We ran optB88-vdW on TiHf2S3Se2Te in No. 8 (remark: doubtful: it includes the strain energy of another functional's geometry) and found that its E_mix (ref. Hf3S3Se2Te and Ti3S3Se2Te, both Cm) is 24.46 meV atom⁻¹.